Computed values

rigid-ion Morse (force field) gives BaSr5Zr6O18 (P-6m2) (remark: doubtful: the cell and its end members may not have kept one structure) a formation energy referenced to the P63/mmc phases of BaZrO₃ and SrZrO₃ of 0.512 meV per atom.